Calculated properties

Q: What does DFT-HSE06 give for a C dangling bond (backed by three Si) with added SH near the interface of SiO2 on the polar faces of 4H-SiC (0.9 Å deep in 4H-SiC, interface 2, C-face (000-1) 4H-SiC/SiO2) (remark: one site in one model; one charge is only metastable; a lower structure may be missing; this method missed its lab check)?
A: The thermodynamic charge-state transition energy (+2/+1) measured from the valence band top of 4H-SiC is -0.45 eV.